Compound	Space group	Theory	B<sub>0</sub> [GPa]
Li3CuHgZnSnSiS8	P2	r²SCAN	51
Lu2TiTa2Si4	P21	r²SCAN	151
Sn<sub>5</sub>Cu<sub>2</sub>Pt<sub>3</sub>Hf<sub>3</sub>Sc<sub>2</sub>	C2, #5	r²SCAN	125
Ga<sub>2</sub>ZnMo	I4/mmm, #139	r²SCAN	156